Simulation summary

When a neutral Cd vacancy defect (site 2 of 3) in Cd5Sn3Se8 in R-3m (cell size N_atoms = 32) is calculated with GAM, the density of states within about 0.4 eV of the Fermi level is 0.227 states/eV per atom.
When a Pd-for-Ir substitution in Y2IrNiAl in Imm2 (dopant: Pd, 25%) is calculated with LDA, the density of states within about 0.4 eV of the Fermi level is 0.773 states/eV per atom.
We ran sX-LDA on the (0 1 0) surface of MgZnS2 in Pmc21 (thickness t = 13.5 Å) and found that its calculated smallest direct gap is 3.396 eV.
When the (11-20) surface of NiCu3Al in R3m (7.8 Å film) is calculated with r²SCAN (remark: doubtful), the work function is 4.5 eV.
When a neutral H interstitial in YC in C2/m (24-atom cell) is calculated with r2SCAN+rVV10, the density of states within about 0.4 eV of the Fermi level is 0.453 states/eV per atom.
We ran r2SCAN+D3(BJ) on a two-dimensional crystal of AsP in P3m1 (2 monolayers) (remark: doubtful) and found that its ionization potential is 6.0 eV.
We ran rev-vdW-DF2 on a two-dimensional crystal of Hf2S3Te in Pm (1 ML) and found that its formation energy is -1.5 eV/atom.
When Ta4Nb4Co in I4/mmm is calculated with LDA (remark: doubtful: it includes the strain energy of another functional's geometry), the formation energy is 0.0 eV/atom.
When a neutral Fe vacancy defect in ZrTi3Fe4 in P4/mmm (cell size N_atoms = 32) is calculated with r²SCAN (remark: doubtful: the result may have an error that comes from the set-up or the analysis), the mean outward shift of the defect site's first shell of neighbours is -0.021 Å.
When a Bi-for-Nb substitution (site 3 of 3) in a sheet of Nb3ReSe8 (site fraction 1/9) is calculated with PBEsol, the lattice constant a is 3.399 Å, the lattice constant b is 11.82 Å, the height between the outermost atoms is 3.476 Å, the mean distance from the doped site to its 6 nearest neighbours is 2.828 Å and the change in area per atom is 2.582 %.
We ran WC on the (1 0 0) surface of ScInZnSe3 in P21/m (thickness t = 14.6 Å) and found that its calculated smallest direct gap is 1.339 eV.
When the (0 1 0) surface of double perovskite LiLa2SbO6 (thickness t = 11.5 Å) is calculated with PBEsol, the calculated band gap is 2.4 eV.
We ran r2SCAN+D3(BJ)-ATM on the (10-11) surface of Ti4C in R-3m (thickness t = 10.3 Å) (remark: doubtful: it includes the strain energy of another functional's geometry) and found that its surface energy is 2.5 J/m2.
We ran OFR2 on AgRa2ReS2O4 in I4/mmm (remark: doubtful: the cell and its end members may not have kept one structure) and found that its energy of mixing from AgRa2ReO6 and AgRa2ReS6 in the Fm-3m structure is 64.83 meV/atom.
We ran PBEsol on O substituting for N in Mn7PdN2 in P4/mmm (1 in 8) (remark: doubtful) and found that its lattice constant a is 3.700 Å, its lattice constant c is 7.686 Å, its mean distance from the doped site to its 6 nearest neighbours is 1.910 Å and its change in volume per atom is 0.266 %.
We ran PBEsol on the (1 0 0) surface of Ir3Cu4Al3 in P2/m (thickness t = 16.9 Å) and found that its work function is 4.7 eV.
When the (1 0 0) surface of WPt2Ni in I4/mmm (thickness t = 5.7 Å) is calculated with HSE06, the density of states within about 0.2 eV of the Fermi level is 0.767 states/eV per atom.
When Sc5GeSe5 in C2/m is calculated with r2SCAN+SOC (remark: doubtful: it includes the strain energy of another functional's geometry), the formation energy is -1.8 eV/atom.
When a vanadium-for-Mn substitution in Mn2FeGe in P4/mmm (site fraction 1/16) is calculated with r²SCAN (remark: doubtful: it relaxed to a cell whose proportions differ from the given one's by over 8%), the density of states within about 0.4 eV of the Fermi level is 0.623 states/eV per atom, the spin polarisation near the Fermi level is -6.07 %, the net spin moment of the cell is 62.74 μB and the largest spin moment on one atom is 3.216 μB.
We ran r²SCAN on the (1 1 0) surface of LiTaCoGa in F-43m (thickness t = 8.3 Å) and found that its work function is 3.4 eV.
When the (11-20) surface of SnHgS2 in P-3m1 (7.3 Å film) is calculated with rev-vdW-DF2, the electron affinity is 4.4 eV.
We ran r²SCAN on a neutral Ga vacancy in Mg7In2Ga in P3m1 (70-atom cell, from the pure elements) and found that its formation energy is 1.2 eV.
We ran HSE06 on La2AgSi2 in C2/m (remark: doubtful: it includes the strain energy of another functional's geometry) and found that its formation energy is -0.7 eV/atom.
When Mg2Co4As3P in Amm2 is calculated with HSE06, the density of states within about 0.4 eV of the Fermi level is 0.277 states/eV per atom, the spin polarisation near the Fermi level is 9.47 % and the largest spin moment on one atom is 0.912 μB.